First-principles data

HfF$_{4}$ + GeH$_{3}$ → HfF$_{3}$ + GeH$_{3}$F (abstraction, gas phase)
functional: ωB97M-V//ωB97X-D3(BJ)
remark: this method missed its lab check on activation energies; the saddle lies below the separated products; strong spin-orbit coupling is left out
ΔH‡ (298 K, doublet path, vs. separated reactants): 90.6 kJ/mol

gas-phase conversion of SiHCl$_{2}$OCH$_{3}$ to SiCl$_{2}$(OCH$_{3}$)$_{2}$ via protonolysis by CH$_{3}$OH with release of H$_{2}$
functional: r2SCAN-D4//ωB97X-D3(BJ)
remark: the same calculation in ωB97M-V missed its lab check on activation energies
enthalpy of the singlet transition state relative to the separated reactants at 298 K: 99.8 kJ/mol

gas-phase oxidative addition MoHCp(CO)2 + CH3OH → MoH2(CH3O)Cp(CO)2
functional: r2SCAN-D4//ωB97X-D3(BJ)
remark: the same calculation in ωB97M-V missed its lab check on activation energies
enthalpy of the singlet transition state relative to the separated reactants at 298 K: -10.9 kJ/mol

gas-phase conversion of Ta(NH$_{2}$)$_{2}$F$_{3}$ to Ta(NH$_{2}$)$_{3}$F$_{2}$ via protonolysis by NH$_{3}$ with release of HF
functional: r2SCAN-D4//ωB97X-D3(BJ)
remark: the same calculation in ωB97M-V missed its lab check on activation energies; the saddle lies below the separated products
enthalpy of the singlet transition state relative to the separated reactants at 298 K: 53.4 kJ/mol

the gas-phase silylation SiH2I2 + SiH2Cl2 → SiHCl2SiHI2 + H2
functional: PBE0-D3(BJ)//ωB97X-D3(BJ)
remark: not checked against measurements
enthalpy of the singlet transition state relative to the separated reactants at 298 K: 231.4 kJ/mol

gas-phase conversion of WO(NH$_{2}$)$_{2}$Cl$_{2}$ to WO(NH$_{2}$)$_{3}$Cl via protonolysis by NH$_{3}$ with release of HCl
functional: CCSD(T)//ωB97X-D3(BJ)
remark: the same calculation in ωB97M-V missed its lab check on activation energies; its basis overbinds saddles with such heavy atoms, so the barrier is probably too low
enthalpy of the singlet transition state relative to the separated reactants at 298 K: 35.4 kJ/mol

oxidative addition CoCl$_{2}$(g) + CH$_{3}$CH$_{2}$I(g) → Co(C$_{2}$H$_{5}$)Cl$_{2}$I(g)
functional: ωB97M-V//ωB97X-D3(BJ)
remark: this method missed its lab check on activation energies; backside and radical paths weren't searched
ΔH‡ (298 K, doublet path, vs. separated reactants): 161.8 kJ/mol

gas-phase reaction MoCp2 + Si(OH)(OSiH3)3 → MoH(OSi(OSiH3)3)Cp2, second reactant: a molecular model of a lone silanol; surface modeled: silica
functional: ωB97M-V//ωB97X-D3(BJ)
remark: not checked against measurements
enthalpy of the singlet transition state relative to the separated reactants at 298 K: 22.0 kJ/mol

gas-phase reaction RuCl2(CO)3 + CH3OH → Ru(CH3O)Cl(CO)3 + HCl
functional: PBE0-D3(BJ)//ωB97X-D3(BJ) (ωB97X-V for some structures)
remark: the same calculation in ωB97M-V missed its lab check on activation energies; the saddle lies below the separated products
enthalpy of the singlet transition state relative to the separated reactants at 298 K: 28.8 kJ/mol

gas-phase ligand-exchange reaction GaH$_{2}$(C$_{2}$H$_{5}$) + SiH$_{4}$ → GaH$_{3}$ + SiH$_{3}$CH$_{2}$CH$_{3}$
functional: PW6B95-D3(BJ)//ωB97X-D3(BJ)
remark: not checked against measurements
enthalpy of the singlet transition state relative to the separated reactants at 298 K: 102.8 kJ/mol

gas-phase conversion of BBr$_{2}$I to BBrI$_{2}$ via protonolysis by HI with release of HBr
functional: r2SCAN-D4//ωB97X-D3(BJ)
remark: the same calculation in ωB97M-V missed its lab check on activation energies
enthalpy of the singlet transition state relative to the separated reactants at 298 K: 73.4 kJ/mol

the gas-phase protolysis W(OH)F5 + H2O → W(OH)2F4 + HF
functional: r2SCAN-D4//ωB97X-D3(BJ)
remark: the same calculation in ωB97M-V missed its lab check on activation energies
enthalpy of the singlet transition state relative to the separated reactants at 298 K: 47.7 kJ/mol

gas-phase ligand exchange Pt(acac)2 + AlI3 → Pt(acac)I + Al(acac)I2, acac: acetylacetonate
functional: r2SCAN-D4//ωB97X-D3(BJ)
remark: not checked against measurements; a far lower saddle may exist
enthalpy of the singlet transition state relative to the separated reactants at 298 K: 7.1 kJ/mol

gas-phase reaction Ir(hfac)(CO)$_{2}$ + HI → IrH(hfac)I(CO)$_{2}$, hfac: hexafluoroacetylacetonate
functional: PW6B95-D3(BJ)//ωB97X-D3(BJ)
remark: the same calculation in ωB97M-V missed its lab check on activation energies
enthalpy of the singlet transition state relative to the separated reactants at 298 K: 28.7 kJ/mol

gas-phase conversion of InHF$_{2}$ to InH$_{2}$F via protonolysis by H$_{2}$ with release of HF
functional: PW6B95-D3(BJ)//ωB97X-D3(BJ)
remark: the same calculation in ωB97M-V missed its lab check on activation energies
enthalpy of the singlet transition state relative to the separated reactants at 298 K: 79.2 kJ/mol

Al(CH$_{3}$CH(CH$_{3}$)O)(CH$_{3}$)$_{2}$(g) + CH$_{3}$OH(g) → Al(CH$_{3}$CH(CH$_{3}$)O)(CH$_{3}$O)(CH$_{3}$)(g) + CH$_{4}$(g)
functional: PBE0-D3(BJ)//ωB97X-D3(BJ)
remark: the same calculation in ωB97M-V missed its lab check on activation energies
enthalpy of the singlet transition state relative to the separated reactants at 298 K: -22.9 kJ/mol